DFT results

free pair of neutral potassium and calcium atoms, lowest electronic state found, classical scattering, repulsive part of the potential, K projectile on a stationary Ca target, lab-frame energy | scalar-relativistic r2SCAN (remark: not checked against measurements) | nuclear contribution to the stopping cross section at 198 eV: 369 eV Å² | nuclear contribution to the stopping cross section at 593 eV: 605 eV Å² | nuclear contribution to the stopping cross section at 1976 eV: 938 eV Å² | nuclear contribution to the stopping cross section at 5927 eV: 1230 eV Å²
hydroxylated WZ ZnO(10-10) (per nm²: 3.0 terminal OH, 3.0 μ-OH, 3.0 H2O), band of the wag of OH2 bonded to Zn (mixed with the rock of OH2 bonded to Zn; 4 modes per cell), simulation cell of 1.3 nm² | DFT-PBEsol (remark: not checked against measurements) | IR intensity per cell with the field normal to the surface: 240 km/mol
transition state of the gas-phase reaction Al(CH3CH(CH3)O)(CH3)2 + SiH3OH → Al(CH3CH(CH3)O)(OSiH3)(CH3) + CH4, singlet path; second reactant: a molecular model of a lone silanol, in its smallest model; surface modeled: silica | ωB97X-D3(BJ) | imaginary frequency magnitude: 1136 cm⁻¹ | Al–H distance for the extra bond between the two reactants: 1.82 Å | Mayer bond order of the additional Al–H bond between the two reactants: 0.14 | q_Hirshfeld (first reactant fragment): -0.02 e
clean (111)-oriented platinum surface, one impact of a neutral 6.8 eV Xe atom, 45° off normal, 0 K slab, initial line of flight 0.70 and 1.57 Å from two outermost-layer Pt atoms | r2SCAN molecular dynamics (remark: not checked against measurements; one trajectory, not a mean) | number of ruptured substrate bonds in the final configuration: 0.00
monoclinic (P21/c) Hf0.5Zr0.5O2 with Ge on 6.25% of the cation sites, clamped to the polar phase's (111) plane at +2% biaxial strain, in its own lowest orientation, one quasi-random Hf15Zr15Ge2O64 cell | DFT (r2SCAN) (remark: not checked against measurements) | minimum pseudocubic lattice parameter: 4.963 Å | length of the middle pseudocubic axis: 5.168 Å | largest pseudocubic lattice parameter: 5.292 Å
wurtzite AlN in P63mc, C on N's site next to a vacancy of Al, charge -1, spin 1/2, about Cs symmetry, nucleus: C with 3 Al at 1.93 to 1.94 Å, part of the defect, 3.4 Å from the atom with the most spin | DD-PBE0 on HSE06 geometries (remark: this charge is never the stable one) | isotropic ¹³C hyperfine coupling constant: 1.21 MHz | b(¹³C) (where A∥ = a + 2b): -4.92 MHz | integrated spin magnetization in the atom's Voronoi volume: -0.028 electrons
methylated silica glass (SiCOH) with three Si atoms per methyl group (simulation cell Si30C10O55H30), one HF molecule, transition state with closest guest–host pair H···O at 2.21 Å, in one cell's bottleneck centred 1.54 Å from the nearest atom of the glass without the guest | r2SCAN+rVV10 (remark: the glass is a bond-switching model) | net molecular charge (Bader): -0.01 e | intramolecular bond distance: 0.937 Å | maximum displacement d_max of any glass atom: 1.13 Å | strain energy E_strain of the host glass: 0.13 eV
single Pt adatom on free-standing pristine monolayer 1H-MoS2 under 2% biaxial tensile strain | HSE06+rVV10 on r2SCAN+rVV10 geometries (remark: not checked against measurements) | through-plane migration barrier across the sheet from the landing site: 2.65 eV
O-site vacancy in amorphous quaternary In–Ga–Zn–O, In:Ga:Zn = 3:1:2, EF at the CBM, referenced to ½O2 | HSE06 (relaxed in HSE06) (remark: a learned potential made the glass; not checked against measurements) | standard deviation over samples of the minimum E_form plus long-range migration barrier, charge state +2: 0.25 eV
gas-phase dissociation RhCp(PMe3) → RhCp + PMe3 | ωB97M-V//ωB97X-D3(BJ) (remark: not checked against measurements; a ground state's spin is unsure) | bond dissociation energy at 0 K: 1.82 eV
amorphous InGaZnO4 with a low mass density of 5.24 g cm⁻³, O atom (bonded to 3 In and 1 Zn; 3.89 Å from the defect) at interstitial H (charge -1; as H on metal; nearest metals In at 1.7 Å, Ga at 3.1 Å, Ga at 3.5 Å, Zn at 3.7 Å and Ga at 3.7 Å) | LAK on r2SCAN geometries (remark: such values missed their lab check; a learned potential made the glass; usually not the lowest form at this charge; the sign means little, as η is near 1) | ¹⁷O NMR quadrupolar coupling parameter C_Q: -0.78 MHz
Ru (0001), bare, reaction Ti(NMe2)4 → Ti(NMe2)3* + NMe2* (Ti(NMe2)4 = tetrakis(dimethylamido)titanium) at a full inhibitor layer of acetylacetone (enol) (bound by Hacac → C5H7O2* + ½ H2; 2.5 per nm²), less one molecule per cell,, supercell area of 1.57 nm² | r2SCAN+rVV10 (remark: not checked against measurements; from a constrained structure, not a true saddle; the inhibitors move aside, over an unknown barrier) | TS energy relative to separated reactants: 1.27 eV | ΔE‡ (from the adsorbed state): 2.26 eV | ETS(inhibited) − ETS(uninhibited), each at its best site: 4.26 eV